Simulation summary

r²SCAN+rVV10 gives MgSiAsP in Pmc2_1, orthorhombic an E_f of -0.4 eV atom⁻¹.

DFT (r2SCAN) predicts that HfV2H4 in I4_1/a, tetragonal has an E_f of -0.3 eV atom⁻¹.

DFT (r2SCAN) predicts that Na2CdH4 in Fddd has an E_f of -0.1 eV atom⁻¹.

DFT (r2SCAN) predicts that Pt3Bi2S2 in I213 has an E_f of -0.4 eV atom⁻¹.

r²SCAN+rVV10 predicts that CsSr2Cl5 in I4/mcm, tetragonal has an E_f of -2.8 eV atom⁻¹.

DFT-PBE predicts that CsNa5O3 in P4/nmm has an E_f of -1.1 eV atom⁻¹.

r²SCAN+U predicts that ferric oxide in Pmn2_1, orthorhombic has an E_f of -1.6 eV atom⁻¹. Experimentally, Fe2O3 (R-3c) has a formation enthalpy of -824.2 kJ/mol.

DFT-PBE predicts that In2Hf5O13 in P1 has an E_f of -2.9 eV atom⁻¹.

DFT (r2SCAN) predicts that Pb2WO5 in Cc, monoclinic has an E_f of -1.9 eV atom⁻¹.

r²SCAN+rVV10 gives Cs2SbBr6 in Fm-3m, cubic an E_f of -1.3 eV atom⁻¹. In the lab, Cs2SbBr6 (I41/amd) shows a formation enthalpy of -268.3 kcal/mol (298 K).

DFT (r2SCAN) predicts that LuHf2TaO8 in Fmm2, orthorhombic has an E_f of -3.6 eV atom⁻¹.

DFT (r2SCAN) gives Ba2BC2N2(CN) in Cm an E_f of -0.5 eV atom⁻¹.

DFT (r2SCAN) predicts that ZrMnAl2 in P4/mmm, tetragonal has an E_f of -0.4 eV atom⁻¹.

DFT (r2SCAN) gives Ta5Pt2Ge in I4/mcm, tetragonal an E_f of -0.4 eV atom⁻¹.

r²SCAN+rVV10 predicts that Tl2PbCdTe4 in I-42m, tetragonal has an E_f of -0.3 eV atom⁻¹.

DFT (r2SCAN) predicts that Fe2Ir2Al in I4/mmm, tetragonal has an E_f of -0.5 eV atom⁻¹.

r²SCAN+U predicts that Ba3MnRu2O9 in P-3m1, trigonal has an E_f of -2.3 eV atom⁻¹.

DFT (r2SCAN) predicts that TiPd2Zn in I4/mmm, tetragonal has an E_f of -0.6 eV atom⁻¹.

DFT (r2SCAN) gives Be4TeO7 in F-43m, cubic an E_f of -2.4 eV atom⁻¹.

r²SCAN+rVV10 predicts that AgIn3SnP4 in R3m, rhombohedral has an E_f of -0.2 eV atom⁻¹.

DFT-PBE predicts that Ruddlesden–Popper antiperovskite Li7O2Br3 has an E_f of -1.7 eV atom⁻¹.

r²SCAN+rVV10 predicts that NaInSe2 in R-3m, rhombohedral has an E_f of -1.0 eV atom⁻¹.

DFT (r2SCAN) predicts that CoPd3 in P6_3/mmc, hexagonal has an E_f of 0.0 eV atom⁻¹.

r²SCAN+D4 gives BiAu3S3 in R-3c, rhombohedral an E_f of -0.2 eV atom⁻¹.

r²SCAN+U predicts that Li5VF8 in Cmmm, orthorhombic has an E_f of -3.1 eV atom⁻¹.

DFT (r2SCAN) predicts that KPt4P in P-1, triclinic has an E_f of -0.3 eV atom⁻¹.

DFT-PBE predicts that Y2Ga3 in Fdd2, orthorhombic has an E_f of -0.6 eV atom⁻¹.

DFT-PBE predicts that ZnTa4Te4S4 in F-43m, cubic (no spin) has an E_f of -0.7 eV atom⁻¹.

r²SCAN+U predicts that Bi2CoFeO6 in P4mm, tetragonal has an E_f of -1.4 eV atom⁻¹.

DFT (r2SCAN) gives AcMnSiF in P4/nmm, tetragonal an E_f of -1.9 eV atom⁻¹.

r²SCAN+U predicts that Ca2CuCoO4 in P4/mmm has an E_f of -2.1 eV atom⁻¹.

DFT (r2SCAN) gives lutetium tantalate in P2/c, monoclinic an E_f of -3.5 eV atom⁻¹.